Relaxed structures from a DFT study of the asymmetric 45.0° tilt grain boundary about [110], (-2 2 7)/(-5 5 3) in fcc Cu

They can include metastable forms and reference structures, such as a clean host or a free molecule. Learned potentials proposed many of the starting structures, and made any amorphous part.

A form of the boundary (Cu280), relaxed in r2SCAN:
280
Lattice="5.0567 0 0.0009 0 19.2548 -0.0016 1.2738 9.3351 33.2007" pbc="T T T"
Cu 1.897 11.698 0.256
Cu 4.425 11.698 0.256
Cu 0.632 15.924 0.457
Cu 3.161 15.924 0.457
Cu 1.896 0.91 0.605
Cu 4.425 0.91 0.605
Cu 0.632 5.214 0.606
Cu 3.16 5.214 0.606
Cu 1.896 9.365 1.066
Cu 4.425 9.365 1.066
Cu 0.633 13.501 1.545
Cu 3.161 13.502 1.545
Cu 1.897 17.808 1.53
Cu 4.425 17.808 1.53
Cu 0.632 2.816 1.594
Cu 3.161 2.816 1.594
Cu 1.896 7.025 1.875
Cu 4.425 7.025 1.875
Cu 0.633 11.164 2.406
Cu 3.161 11.164 2.405
Cu 1.897 15.42 2.506
Cu 4.426 15.42 2.506
Cu 1.897 4.674 2.724
Cu 4.425 4.674 2.725
Cu 0.633 19.615 2.76
Cu 3.161 19.615 2.76
Cu 0.633 8.823 3.191
Cu 3.161 8.824 3.191
Cu 1.897 2.294 3.627
Cu 4.426 2.294 3.627
Cu 1.898 12.931 3.745
Cu 4.426 12.931 3.745
Cu 0.634 17.281 3.659
Cu 3.162 17.281 3.659
Cu 0.633 6.473 3.986
Cu 3.162 6.473 3.986
Cu 0.634 14.906 4.525
Cu 3.162 14.906 4.525
Cu 1.898 10.591 4.565
Cu 4.426 10.591 4.565
Cu 0.634 4.116 4.823
Cu 3.162 4.116 4.823
Cu 1.898 19.043 4.965
Cu 4.426 19.043 4.965
Cu 1.898 8.241 5.305
Cu 4.426 8.241 5.305
Cu 0.634 1.783 5.637
Cu 3.163 1.783 5.637
Cu 1.899 16.698 5.769
Cu 4.427 16.698 5.769
Cu 0.635 12.267 6.007
Cu 3.163 12.267 6.008
Cu 1.898 5.865 6.076
Cu 4.426 5.865 6.076
Cu 1.899 14.31 6.501
Cu 4.427 14.31 6.501
Cu 0.634 9.945 6.727
Cu 3.162 9.944 6.727
Cu 1.898 3.529 6.944
Cu 4.427 3.529 6.944
Cu 0.635 18.337 7.196
Cu 3.164 18.336 7.199
Cu 0.634 7.576 7.376
Cu 3.162 7.576 7.376
Cu 1.899 20.428 7.59
Cu 4.427 20.427 7.59
Cu 0.635 15.974 7.851
Cu 3.163 15.973 7.852
Cu 0.634 5.257 8.185
Cu 3.163 5.257 8.185
Cu 0.636 13.464 8.401
Cu 3.164 13.464 8.401
Cu 1.9 11.317 8.489
Cu 4.428 11.317 8.49
Cu 0.634 2.806 9.065
Cu 3.163 2.807 9.066
Cu 0.636 9.218 9.139
Cu 3.164 9.218 9.139
Cu 0.636 19.544 9.436
Cu 3.163 19.544 9.436
Cu 1.899 7.03 9.514
Cu 4.428 7.03 9.514
Cu 1.9 17.39 9.547
Cu 4.429 17.391 9.546
Cu 1.898 4.629 10.207
Cu 4.427 4.629 10.208
Cu 0.638 15.251 10.153
Cu 3.166 15.251 10.153
Cu 1.901 13.083 10.506
Cu 4.43 13.083 10.506
Cu 0.637 10.951 10.838
Cu 3.165 10.951 10.839
Cu 1.901 20.98 11.037
Cu 4.429 20.976 11.038
Cu 1.902 8.735 11.307
Cu 4.43 8.735 11.307
Cu 0.638 18.547 11.577
Cu 3.167 18.547 11.577
Cu 0.638 6.459 11.689
Cu 3.166 6.459 11.689
Cu 1.902 16.407 11.98
Cu 4.431 16.407 11.98
Cu 0.638 14.221 12.408
Cu 3.166 14.221 12.408
Cu 1.903 4.394 12.511
Cu 4.432 4.394 12.512
Cu 1.902 12.049 12.783
Cu 4.431 12.049 12.783
Cu 0.638 21.622 13.033
Cu 3.167 21.622 13.033
Cu 0.638 9.896 13.169
Cu 3.167 9.896 13.169
Cu 1.903 19.561 13.454
Cu 4.431 19.561 13.454
Cu 1.903 7.72 13.589
Cu 4.431 7.72 13.589
Cu 0.639 17.458 13.899
Cu 3.167 17.457 13.899
Cu 0.639 5.643 14.215
Cu 3.167 5.643 14.215
Cu 1.903 15.326 14.297
Cu 4.432 15.326 14.297
Cu 0.639 13.177 14.69
Cu 3.168 13.177 14.69
Cu 1.903 22.77 14.836
Cu 4.432 22.77 14.836
Cu 1.904 11.029 15.08
Cu 4.432 11.029 15.08
Cu 0.639 20.654 15.356
Cu 3.168 20.654 15.356
Cu 0.64 8.889 15.48
Cu 3.168 8.889 15.48
Cu 1.903 18.557 15.81
Cu 4.432 18.557 15.81
Cu 1.904 6.786 16.015
Cu 4.432 6.786 16.015
Cu 0.64 16.429 16.212
Cu 3.168 16.429 16.212
Cu 0.64 4.666 16.601
Cu 3.168 4.666 16.601
Cu 1.904 14.294 16.601
Cu 4.432 14.294 16.601
Cu 3.168 12.158 16.99
Cu 5.697 12.158 16.99
Cu 1.904 21.801 17.186
Cu 4.433 21.801 17.186
Cu 1.905 10.03 17.391
Cu 4.433 10.03 17.391
Cu 3.168 19.698 17.721
Cu 5.697 19.698 17.721
Cu 3.169 7.933 17.845
Cu 5.697 7.933 17.845
Cu 1.904 17.558 18.121
Cu 4.433 17.558 18.121
Cu 1.905 5.817 18.365
Cu 4.433 5.817 18.365
Cu 3.169 15.411 18.511
Cu 5.697 15.411 18.511
Cu 1.905 13.261 18.905
Cu 4.433 13.261 18.905
Cu 3.169 22.944 18.987
Cu 5.697 22.944 18.987
Cu 3.169 11.13 19.302
Cu 5.698 11.13 19.302
Cu 1.905 20.867 19.612
Cu 4.433 20.867 19.612
Cu 1.905 9.026 19.748
Cu 4.434 9.026 19.748
Cu 3.17 18.691 20.032
Cu 5.698 18.691 20.032
Cu 3.17 6.965 20.168
Cu 5.698 6.965 20.168
Cu 1.906 16.538 20.418
Cu 4.434 16.538 20.418
Cu 1.905 24.193 20.689
Cu 4.433 24.193 20.69
Cu 3.17 14.366 20.793
Cu 5.698 14.366 20.794
Cu 1.906 12.18 21.221
Cu 4.434 12.18 21.221
Cu 3.171 22.128 21.512
Cu 5.699 22.128 21.512
Cu 3.17 10.041 21.624
Cu 5.698 10.04 21.625
Cu 1.906 19.852 21.894
Cu 4.435 19.852 21.894
Cu 1.907 7.612 22.163
Cu 4.436 7.607 22.164
Cu 3.171 17.636 22.362
Cu 5.699 17.636 22.363
Cu 1.907 15.504 22.696
Cu 4.435 15.504 22.696
Cu 3.17 13.336 23.048
Cu 5.699 13.336 23.049
Cu 1.91 23.959 22.994
Cu 4.438 23.959 22.994
Cu 1.908 11.197 23.655
Cu 4.436 11.197 23.655
Cu 1.909 21.558 23.687
Cu 4.437 21.558 23.687
Cu 3.173 9.043 23.765
Cu 5.701 9.043 23.766
Cu 3.172 19.369 24.062
Cu 5.7 19.369 24.063
Cu 3.173 25.781 24.136
Cu 5.702 25.781 24.136
Cu 1.908 17.27 24.711
Cu 4.437 17.27 24.713
Cu 3.172 15.123 24.8
Cu 5.701 15.123 24.8
Cu 3.174 23.33 25.016
Cu 5.702 23.33 25.016
Cu 3.173 12.614 25.35
Cu 5.702 12.613 25.35
Cu 1.909 8.16 25.611
Cu 4.437 8.16 25.611
Cu 3.174 21.011 25.825
Cu 5.702 21.011 25.825
Cu 3.173 10.251 26.003
Cu 5.701 10.25 26.005
Cu 1.91 25.059 26.258
Cu 4.438 25.059 26.257
Cu 3.174 18.643 26.474
Cu 5.703 18.643 26.474
Cu 1.909 14.277 26.7
Cu 4.437 14.277 26.7
Cu 1.91 22.723 27.125
Cu 4.438 22.723 27.125
Cu 3.173 16.321 27.193
Cu 5.702 16.32 27.194
Cu 1.909 11.889 27.432
Cu 4.437 11.89 27.432
Cu 3.174 26.804 27.565
Cu 5.702 26.805 27.564
Cu 1.91 20.346 27.896
Cu 4.439 20.346 27.896
Cu 1.91 9.545 28.236
Cu 4.438 9.545 28.236
Cu 3.175 24.471 28.379
Cu 5.703 24.472 28.379
Cu 1.91 17.996 28.636
Cu 4.439 17.996 28.636
Cu 3.174 13.681 28.676
Cu 5.702 13.681 28.676
Cu 3.175 22.114 29.215
Cu 5.703 22.115 29.215
Cu 3.174 11.306 29.542
Cu 5.703 11.306 29.542
Cu 1.91 15.657 29.456
Cu 4.438 15.657 29.456
Cu 1.911 26.293 29.574
Cu 4.439 26.293 29.574
Cu 3.175 19.764 30.01
Cu 5.703 19.764 30.01
Cu 3.175 8.972 30.441
Cu 5.703 8.972 30.441
Cu 1.911 23.913 30.477
Cu 4.439 23.913 30.477
Cu 1.91 13.167 30.695
Cu 4.439 13.167 30.695
Cu 3.175 17.423 30.796
Cu 5.703 17.424 30.796
Cu 1.912 21.562 31.326
Cu 4.44 21.562 31.326
Cu 3.176 25.772 31.607
Cu 5.704 25.772 31.607
Cu 1.911 10.78 31.671
Cu 4.439 10.779 31.671
Cu 3.175 15.086 31.657
Cu 5.704 15.086 31.656
Cu 1.912 19.222 32.135
Cu 4.44 19.222 32.135
Cu 3.176 23.373 32.595
Cu 5.704 23.373 32.595
Cu 1.912 27.677 32.597
Cu 4.44 27.677 32.597
Cu 3.176 12.663 32.745
Cu 5.704 12.663 32.745
Cu 1.911 16.889 32.945
Cu 4.44 16.889 32.945

A form of the boundary (Cu280), relaxed in r2SCAN:
280
Lattice="5.0567 0 -0.0012 0 19.2548 -0.0101 1.2525 -8.436 33.1775" pbc="T T T"
Cu 0.632 6.38 0.144
Cu 3.16 6.38 0.144
Cu 1.896 2.039 0.249
Cu 4.425 2.039 0.249
Cu 1.897 10.519 0.677
Cu 4.425 10.519 0.677
Cu 0.632 14.841 0.665
Cu 3.16 14.841 0.665
Cu 1.896 18.975 1.075
Cu 4.425 18.975 1.074
Cu 0.632 3.878 1.367
Cu 3.161 3.878 1.367
Cu 1.896 8.163 1.443
Cu 4.424 8.163 1.443
Cu 1.896 16.665 1.867
Cu 4.425 16.665 1.867
Cu 0.632 12.278 2.036
Cu 3.161 12.277 2.036
Cu 1.896 5.798 2.274
Cu 4.424 5.798 2.274
Cu 0.632 1.461 2.393
Cu 3.16 1.461 2.393
Cu 1.896 14.299 2.669
Cu 4.424 14.299 2.669
Cu 0.632 9.931 2.808
Cu 3.16 9.93 2.808
Cu 0.632 18.409 3.24
Cu 3.16 18.409 3.24
Cu 1.896 3.315 3.399
Cu 4.424 3.315 3.399
Cu 0.631 7.578 3.547
Cu 3.16 7.578 3.547
Cu 0.632 16.079 3.946
Cu 3.16 16.079 3.946
Cu 1.896 11.61 4.265
Cu 4.424 11.61 4.266
Cu 0.632 5.202 4.361
Cu 3.16 5.202 4.361
Cu 1.896 0.861 4.61
Cu 4.425 0.861 4.61
Cu 0.631 13.676 4.632
Cu 3.16 13.676 4.631
Cu 1.895 9.298 4.94
Cu 4.424 9.297 4.941
Cu 0.632 2.81 5.432
Cu 3.16 2.809 5.432
Cu 1.896 17.762 5.404
Cu 4.424 17.762 5.404
Cu 1.895 6.962 5.616
Cu 4.424 6.961 5.617
Cu 1.896 15.367 5.963
Cu 4.424 15.367 5.963
Cu 1.897 4.674 6.46
Cu 4.425 4.674 6.46
Cu 0.629 10.763 6.638
Cu 3.158 10.763 6.638
Cu 1.894 12.91 6.567
Cu 4.422 12.911 6.568
Cu 0.632 0.135 6.857
Cu 3.161 0.138 6.853
Cu 1.892 8.676 7.342
Cu 4.42 8.676 7.342
Cu 1.895 2.239 7.434
Cu 4.424 2.238 7.434
Cu 0.629 16.921 7.53
Cu 3.158 16.923 7.529
Cu 0.629 6.5 7.749
Cu 3.157 6.5 7.749
Cu 1.892 14.779 8.264
Cu 4.42 14.779 8.264
Cu 0.634 4.112 8.479
Cu 3.163 4.112 8.48
Cu 0.628 12.619 8.661
Cu 3.156 12.619 8.661
Cu 1.891 10.486 8.987
Cu 4.42 10.486 8.987
Cu 0.628 1.089 9.186
Cu 3.157 1.087 9.185
Cu 1.892 -1.087 9.342
Cu 4.421 -1.087 9.342
Cu 0.627 8.294 9.505
Cu 3.155 8.294 9.505
Cu 1.89 6.07 9.915
Cu 4.419 6.07 9.915
Cu 0.627 16.042 9.997
Cu 3.155 16.043 9.997
Cu 1.89 13.819 10.518
Cu 4.418 13.819 10.518
Cu 0.623 4.084 10.775
Cu 3.151 4.085 10.775
Cu 0.625 11.633 10.926
Cu 3.154 11.633 10.926
Cu 1.89 2.007 11.09
Cu 4.417 2.007 11.09
Cu 1.889 9.491 11.349
Cu 4.417 9.491 11.349
Cu 0.625 -0.132 11.388
Cu 3.153 -0.132 11.388
Cu 0.624 7.336 11.81
Cu 3.153 7.335 11.81
Cu 1.889 -2.2 11.888
Cu 4.418 -2.2 11.888
Cu 0.625 14.938 12.361
Cu 3.153 14.938 12.361
Cu 1.887 5.287 12.475
Cu 4.416 5.287 12.475
Cu 1.888 12.784 12.807
Cu 4.417 12.784 12.808
Cu 0.624 3.108 12.98
Cu 3.152 3.108 12.98
Cu 0.624 10.64 13.243
Cu 3.152 10.64 13.243
Cu 1.888 0.966 13.35
Cu 4.416 0.966 13.35
Cu 1.887 8.508 13.69
Cu 4.416 8.508 13.69
Cu 0.624 -1.124 13.793
Cu 3.152 -1.124 13.793
Cu 1.888 -3.226 14.253
Cu 4.416 -3.227 14.253
Cu 0.623 6.418 14.263
Cu 3.151 6.417 14.263
Cu 0.623 13.906 14.692
Cu 3.152 13.906 14.692
Cu 1.887 4.27 14.777
Cu 4.415 4.27 14.777
Cu 1.887 11.777 15.133
Cu 4.415 11.777 15.133
Cu 0.623 2.115 15.242
Cu 3.151 2.115 15.242
Cu 0.623 9.653 15.581
Cu 3.151 9.653 15.581
Cu 1.887 0.004 15.698
Cu 4.415 0.004 15.698
Cu 0.623 -2.107 16.147
Cu 3.151 -2.107 16.147
Cu 1.887 7.545 16.086
Cu 4.415 7.545 16.086
Cu 3.151 5.401 16.587
Cu 5.679 5.401 16.585
Cu 1.887 15.028 16.577
Cu 4.415 15.028 16.587
Cu 3.15 12.909 17.026
Cu 5.679 12.909 17.026
Cu 1.886 3.257 17.088
Cu 4.415 3.257 17.087
Cu 1.886 10.797 17.475
Cu 4.414 10.797 17.475
Cu 3.15 1.148 17.593
Cu 5.679 1.148 17.593
Cu 3.15 8.687 17.931
Cu 5.679 8.687 17.931
Cu 1.886 -0.976 18.04
Cu 4.414 -0.976 18.04
Cu 1.886 6.532 18.396
Cu 4.414 6.532 18.396
Cu 3.15 -3.105 18.481
Cu 5.679 -3.104 18.481
Cu 3.15 4.384 18.91
Cu 5.678 4.384 18.91
Cu 1.885 14.028 18.92
Cu 4.414 14.028 18.92
Cu 3.149 11.925 19.381
Cu 5.678 11.925 19.381
Cu 1.885 2.293 19.484
Cu 4.414 2.293 19.484
Cu 1.885 9.835 19.823
Cu 4.414 9.835 19.823
Cu 3.149 0.161 19.931
Cu 5.678 0.161 19.931
Cu 3.149 7.693 20.193
Cu 5.678 7.694 20.193
Cu 1.885 -1.982 20.366
Cu 4.413 -1.982 20.366
Cu 1.886 5.515 20.698
Cu 4.414 5.515 20.698
Cu 3.148 -4.136 20.812
Cu 5.677 -4.136 20.812
Cu 1.884 13.002 21.285
Cu 4.412 13.002 21.285
Cu 3.149 3.466 21.363
Cu 5.677 3.466 21.363
Cu 1.884 1.311 21.824
Cu 4.412 1.31 21.824
Cu 3.148 10.933 21.785
Cu 5.676 10.933 21.785
Cu 1.884 8.794 22.083
Cu 4.412 8.794 22.083
Cu 3.148 -0.832 22.247
Cu 5.676 -0.832 22.247
Cu 3.15 6.717 22.398
Cu 5.679 6.717 22.399
Cu 1.883 -3.017 22.655
Cu 4.411 -3.017 22.655
Cu 3.146 -5.241 23.176
Cu 5.675 -5.241 23.176
Cu 1.882 4.731 23.259
Cu 4.411 4.731 23.259
Cu 3.146 2.507 23.668
Cu 5.675 2.507 23.668
Cu 1.881 11.888 23.831
Cu 4.41 11.888 23.831
Cu 3.145 9.714 23.988
Cu 5.673 9.713 23.987
Cu 1.882 0.315 24.186
Cu 4.41 0.315 24.186
Cu 3.145 -1.817 24.512
Cu 5.674 -1.817 24.512
Cu 3.139 6.689 24.694
Cu 5.667 6.689 24.694
Cu 1.882 -3.978 24.91
Cu 4.41 -3.978 24.91
Cu 3.144 4.302 25.425
Cu 5.672 4.301 25.425
Cu 3.144 -6.121 25.644
Cu 5.672 -6.119 25.644
Cu 1.877 8.563 25.739
Cu 4.406 8.563 25.739
Cu 1.881 2.125 25.831
Cu 4.409 2.125 25.831
Cu 3.141 10.664 26.321
Cu 5.669 10.666 26.316
Cu 3.144 0.039 26.535
Cu 5.672 0.039 26.536
Cu 1.879 -2.109 26.606
Cu 4.408 -2.109 26.606
Cu 1.877 6.128 26.713
Cu 4.405 6.128 26.714
Cu 1.877 -4.566 27.211
Cu 4.406 -4.565 27.211
Cu 1.878 3.84 27.557
Cu 4.406 3.84 27.557
Cu 3.141 7.992 27.741
Cu 5.669 7.992 27.741
Cu 1.877 -6.96 27.77
Cu 4.406 -6.96 27.77
Cu 1.878 1.505 28.233
Cu 4.406 1.504 28.233
Cu 3.142 -2.875 28.542
Cu 5.67 -2.875 28.542
Cu 1.876 9.94 28.563
Cu 4.405 9.94 28.563
Cu 3.141 5.599 28.812
Cu 5.669 5.599 28.812
Cu 1.877 -0.808 28.907
Cu 4.406 -0.809 28.908
Cu 3.141 -5.278 29.228
Cu 5.67 -5.278 29.228
Cu 3.142 3.224 29.627
Cu 5.67 3.223 29.627
Cu 1.877 7.486 29.775
Cu 4.405 7.486 29.775
Cu 3.141 -7.608 29.933
Cu 5.669 -7.608 29.934
Cu 3.141 0.871 30.365
Cu 5.67 0.871 30.365
Cu 1.877 -3.498 30.505
Cu 4.405 -3.497 30.505
Cu 3.141 9.341 30.781
Cu 5.669 9.341 30.781
Cu 1.877 5.004 30.9
Cu 4.405 5.004 30.9
Cu 3.141 -1.476 31.137
Cu 5.669 -1.476 31.138
Cu 1.877 -5.864 31.306
Cu 4.405 -5.864 31.307
Cu 1.877 2.639 31.73
Cu 4.405 2.639 31.73
Cu 3.141 6.924 31.806
Cu 5.669 6.924 31.807
Cu 1.877 11.081 32.089
Cu 4.405 11.081 32.089
Cu 3.141 -4.039 32.509
Cu 5.669 -4.039 32.509
Cu 1.877 0.283 32.496
Cu 4.405 0.283 32.496
Cu 1.877 8.762 32.924
Cu 4.405 8.762 32.924
Cu 3.141 4.422 33.029
Cu 5.669 4.422 33.029
